Simulation summary

- PtTe2 (0001) (P-3m1)/AlGaN2 (010) (Pmc21) [wurtzite (10-10)]: r²SCAN+rVV10 with HSE06 band edges (remark: this method failed a lab check: a barrier's change between two metals on one substrate) n-type barrier height 2.44 eV, p-type barrier height 1.95 eV
- Rh(111) on HfO2(111) (baddeleyite structure): r²SCAN+rVV10 with HSE06 band edges n-type barrier height 2.34 eV
- CrB4 (001) (Pnnm)/AgAlTe2 (101) (I-42d): r²SCAN+rVV10 with HSE06 band edges (remark: this method failed a lab check: a barrier's change between two metals on one substrate) n-type barrier height 1.06 eV, p-type barrier height 0.902 eV
- Pt (111) (Fm-3m)/InGaAs2 (100) (P-4m2) [zincblende (110)], fit 4: r²SCAN+rVV10 with HSE06 band edges (remark: this method failed a lab check: a barrier's change between two metals on one substrate) n-type barrier height -0.280 eV, p-type barrier height 0.839 eV
- graphite–single-layer WSSe (Se side down) interface: r²SCAN+rVV10 with HSE06 band edges (remark: this method failed a lab check: a barrier's change between two contacts, against spectra) n-type barrier height 1.19 eV, p-type barrier height 0.742 eV
- PtSb (10-11) (P63/mmc)/SnO2 (110) (P42/mnm), fit 2: r²SCAN+rVV10 with HSE06 band edges (remark: this method failed a lab check: a barrier's change between two metals on one substrate) n-type barrier height 0.0244 eV, p-type barrier height 2.83 eV
- Pt3Ge (112) (I4/mcm)/VFeSb (110) (F-43m): r²SCAN+rVV10 with HSE06 band edges (remark: this method failed a lab check: a barrier's change between two metals on one substrate) n-type barrier height 0.690 eV, p-type barrier height 0.755 eV
- P63/mcm Hf5Ge3(10-10) on Pna21 CdP2(100): r²SCAN+rVV10 with HSE06 band edges (remark: this method failed a lab check: a barrier's change between two metals on one substrate) n-type barrier height 0.641 eV, p-type barrier height 1.48 eV